According to LDA, a neutral O interstitial in CrPt3 (I4/mmm) (32-atom cell) has a DOS within ~0.4 eV of EF of 1.054 states/eV per atom, a total spin magnetic moment of the cell of 0.003 Bohr magnetons and a largest local magnetic moment (spin contribution) of 1.964 Bohr magnetons. According to OFR2, the (110) surface of Rh2ZnGe (Fm-3m) (10.6 Å film) (remark: doubtful: it includes the strain energy of another functional's geometry) has a surface energy γ of 1.27 J/m2. According to HSE06, the (100) face of tetragonal AlInZr2 (I4/mmm, No. 139) (thickness t = 6.5 Å) has a calculated electronic band gap of 0.00 eV. At the r²SCAN+rVV10 level, W substituting for Ti (site 2 of 2) in Ti3CrN4 (Pmmm) (1 in 12) shows a substitution energy E_sub of 3.83 eV. At the mBEEF level, the (100) face of tetragonal VZnAgO4 (I-4, No. 82) (thickness t = 12.6 Å) shows a CBM depth below vacuum of 4.78 eV. According to LDA, monoclinic Ga2Cu2S3Te (C2, No. 5) has a calculated widest gap in the density of states around EF of 0.518 eV and a calculated electronic gap between occupied and empty levels of 0.518 eV. At the PET-OMat-S (machine-learned potential) level, a neutral nitrogen vacancy (VN) (next to 3 Nb and 3 Zr) in hexagonal NbZrHfN3 (P-6m2, No. 187) (supercell size: 48 atoms, reference: pure elements) shows a defect formation enthalpy ΔHf of 2.75 eV. At the PBEsol level, zinc-site cadmium (CdZn) (site 2 of 3) in triclinic Zn3Hg5Te8 (P1, No. 1) (1 of 6 replaced) shows a substitution energy E_sub of -0.01 eV. At the BEEF-vdW level, the (001) surface of Ti2As (I4/mmm) (14.1 Å film) shows a vacuum work function of 3.41 eV. At the HISS level, a neutral C vacancy (next to 3 Si and 1 Sn) in SnSi5C2Ge4 (P1) (24-atom cell) shows a DOS within ~0.4 eV of EF of 0.125 states/eV per atom. At the r²SCAN level, silicon-site niobium (NbSi) in X1-lanthanum oxyorthosilicate (1 of 4 replaced) shows a substitution energy E_sub of 2.60 eV. At the r²SCAN+D3(BJ) level, MgS (F-43m) shows a calculated widest gap in the density of states around EF of 4.141 eV and a calculated electronic gap between occupied and empty levels of 4.141 eV.